Formula; Symmetry; System; Method; Remark; Result
double perovskite Ba2MgWO6; -; -; DFT (PBEsol); -; "computed width of the largest electronic gap close to E_F 2.772 eV; computed HOMO-LUMO gap 2.772 eV"
Zr2Sn2S7Se; Cm; -; HSE06@PBE; -; "computed width of the largest electronic gap close to E_F 1.103 eV; computed HOMO-LUMO gap 1.103 eV"
Au; -; thin (111)-oriented layer, t ≈ 9 Å, outermost Au atoms replaced with Fe; DFT (PBE); -; "nearest-neighbor distance averaged over all atoms 2.651 Å; z_max − z_min of the atomic positions 6.029 Å; minimum distance d_min from a substitution site to any atom in the rest of the slab 2.591 Å"
monoclinic ordered Cd0.5Mg0.25Zn0.25S0.75Te0.25; Pm; neutral S self-interstitial (S_i), 32-atom simulation cell; r2SCAN meta-GGA; -; largest host-atom relaxation distance 0.924 Å
orthorhombic TaZnB4; Pmmm; Cd dopant on a Zn site (Cd_Zn), 1 in every 4 substituted; RPBE; -; DOS near E_F (about ±0.4 eV) 0.185 states/eV per atom
monoclinic ordered In0.4Ga0.2Al0.4As(010) surface; Cm; 6.2 Å thin film; PW91; doubtful: it includes the strain energy of another functional's geometry; surface energy per unit area 0.62 J m⁻²
tetragonal ordered Zr0.5Ti0.5C(110) surface; P4/mmm; 4.5 Å thin film; DFT-LDA; doubtful; DOS near E_F (about ±0.2 eV) 0.100 states/eV per atom
orthorhombic Hf2Al3; Fdd2; neutral Al self-interstitial (Al_i), 30-atom simulation cell; r2SCAN meta-GGA; -; DOS near E_F (about ±0.4 eV) 0.393 states/eV per atom
orthorhombic MgGeP2; Pna21; Si dopant on a Ge site (Si_Ge), 1 in every 8 substituted; MACE-MPA-0+D3(BJ) (machine-learned potential); -; substitution energy E_sub -0.54 eV
rhombohedral ordered Sn0.125Si0.375Ge0.5; R3m; neutral Ge-site vacancy (V_Ge) (site 1 of 4), 32-atom simulation cell; revPBE; -; DOS near E_F (about ±0.4 eV) 0.172 states/eV per atom
trigonal ordered Sc0.25Ga0.25Al0.5N; P3m1; neutral Al antisite on the Ga site (Al_Ga), 32-atom simulation cell; PBE0; -; "computed width of the largest electronic gap close to E_F 5.117 eV; computed HOMO-LUMO gap 5.117 eV"
TiW2; Fmmm; (100) surface, 4.7 Å film; DFT (PBEsol); -; DOS near E_F (about ±0.2 eV) 1.095 states/eV per atom
tetragonal TiTaRuCo; P4mm; -; DFT-LDA; -; "DOS near E_F (about ±0.4 eV) 1.089 states/eV per atom; largest local magnetic moment (spin contribution) 0.001 Bohr magnetons"
CaAl2Si2; P-3m1; neutral Al-on-Ca antisite, under +1% of biaxial strain in the (0001) plane, 30-atom cell; DFT (PBEsol); -; DOS near E_F (about ±0.4 eV) 0.205 states/eV per atom
monoclinic ZnSnPAs(010) surface; Cc; 12.3 Å thin film; DFT (PBE); -; EA 4.44 eV
Ga2O3; -; thin (100)-oriented layer, thickness t ≈ 12 Å; HSE06+D3(BJ); -; computed E_g 4.05 eV